Simulation summary

Crystal & Symmetry & System & Functional & Result \\
\hline
Ga$_{3}$InZn$_{4}$Ca$_{2}$ & P-4m2 & Sn on the In site, substituted fraction x = 1/4 & vdW-DF2 & mean density of states in a window of roughly ±0.4 eV centred on E$_{F}$ 0.349 states/eV per atom \\
TiHf$_{5}$C$_{6}$ & P4/mmm & Zr on the Hf site (site 3 of 3), substituted fraction x = 1/20 & DFT (PBEsol) & mean density of states in a window of roughly ±0.4 eV centred on E$_{F}$ 0.151 states/eV per atom \\
Cr$_{3}$V & Cmcm & - & DFT (PBEsol) & mean density of states in a window of roughly ±0.4 eV centred on E$_{F}$ 0.619 states/eV per atom \\
Al$_{6}$Cu$_{3}$Ni$_{2}$Pt & P4mm & Ag on the Ni site (site 1 of 2), substituted fraction x = 1/8 & r2SCAN meta-GGA & mean density of states in a window of roughly ±0.4 eV centred on E$_{F}$ 0.231 states/eV per atom \\
InZnLaCa & F-43m & - & HSE06 hybrid DFT & mean density of states in a window of roughly ±0.4 eV centred on E$_{F}$ 0.443 states/eV per atom \\
Ag6Cu & Fmmm & - & DFT (PBEsol) & mean density of states in a window of roughly ±0.4 eV centred on E$_{F}$ 0.259 states/eV per atom \\
Bi$_{2}$CuAgSr$_{2}$ & Amm2 & - & DFT (PBEsol) & mean density of states in a window of roughly ±0.4 eV centred on E$_{F}$ 0.140 states/eV per atom \\
Cr$_{3}$TlSe$_{5}$ & P-1 & - & DFT (PBEsol) & mean density of states in a window of roughly ±0.4 eV centred on E$_{F}$ 0.258 states/eV per atom; spin polarisation near the Fermi level 64.93 %; maximum site-projected spin moment 2.895 Bohr magnetons \\
Sn$_{2}$NbS$_{6}$ & - & neutral Nb vacancy in a sheet, 36-atom host supercell & HSE06 hybrid DFT & mean density of states in a window of roughly ±0.4 eV centred on E$_{F}$ 0.309 states/eV per atom \\
TiCo2Si & Fm-3m & - & OFR2 & mean density of states in a window of roughly ±0.4 eV centred on E$_{F}$ 0.281 states/eV per atom; spin polarisation near the Fermi level 76.51 %; maximum site-projected spin moment 1.026 Bohr magnetons \\
Li5IrO4 & C2/m & neutral H interstitial, 30-atom cell & DFT (PBEsol) & mean density of states in a window of roughly ±0.4 eV centred on E$_{F}$ 0.299 states/eV per atom; spin polarisation near the Fermi level -65.52 %; total spin magnetic moment of the cell 5 Bohr magnetons; maximum site-projected spin moment 1.285 Bohr magnetons \\
MnFe3Al4 & P4/mmm & Ni substituting for Fe (site 2 of 2), 1 in 12 & DFT (PBEsol) & mean density of states in a window of roughly ±0.4 eV centred on E$_{F}$ 0.953 states/eV per atom; spin polarisation near the Fermi level -49.11 %; total spin magnetic moment of the cell 13.82 Bohr magnetons; maximum site-projected spin moment 2.152 Bohr magnetons \\
In$_{7}$Pd$_{3}$ & Im-3m & Ga on the Pd site, substituted fraction x = 1/12 & r2SCAN+D3(BJ) & mean density of states in a window of roughly ±0.4 eV centred on E$_{F}$ 0.222 states/eV per atom \\
D022 tantalum trialuminide & I4/mmm & Sc on the Ta site, substituted fraction x = 1/9 & OFR2 & mean density of states in a window of roughly ±0.4 eV centred on E$_{F}$ 0.221 states/eV per atom \\
Ti5Ta & P-62m & V substituting for Ta, 1 in 6 & r2SCAN+SOC & mean density of states in a window of roughly ±0.4 eV centred on E$_{F}$ 1.322 states/eV per atom \\
germanium monotelluride & C2/m & - & SCAN+rVV10 & mean density of states in a window of roughly ±0.4 eV centred on E$_{F}$ 0.276 states/eV per atom \\
Mg6AlO8 & Fm-3m & neutral O vacancy (5-fold site), 60-atom cell & r2SCAN meta-GGA & mean density of states in a window of roughly ±0.4 eV centred on E$_{F}$ 0.475 states/eV per atom \\
Hf$_{2}$S$_{2}$SeTe & P1 & - & r2SCAN+D3(BJ)-ATM & mean density of states in a window of roughly ±0.4 eV centred on E$_{F}$ 0.139 states/eV per atom \\
MoN & P3m1 & Bi substituting for Mo, 1 in 18 & HSEsol & mean density of states in a window of roughly ±0.4 eV centred on E$_{F}$ 0.400 states/eV per atom \\
Fe$_{4}$Nb$_{5}$Si$_{4}$ & I4/m & - & r2SCAN meta-GGA & mean density of states in a window of roughly ±0.4 eV centred on E$_{F}$ 0.633 states/eV per atom \\
Mg7Zn2Al2 & C2/m & - & r2SCAN-L & mean density of states in a window of roughly ±0.4 eV centred on E$_{F}$ 0.376 states/eV per atom \\
Mn$_{6}$N & C2/m & neutral N vacancy, 28-atom host supercell & r2SCAN meta-GGA & mean density of states in a window of roughly ±0.4 eV centred on E$_{F}$ 1.133 states/eV per atom \\
Au$_{3}$Ni$_{3}$Te$_{8}$ & R-3m & As on the Au site (4-fold site), substituted fraction x = 1/6 & DFT-LDA & mean density of states in a window of roughly ±0.4 eV centred on E$_{F}$ 0.627 states/eV per atom \\
TaNb2CrN2 & P4/nmm & Ni substituting for Cr, 1 in 8 & r2SCAN+rVV10 & mean density of states in a window of roughly ±0.4 eV centred on E$_{F}$ 0.546 states/eV per atom \\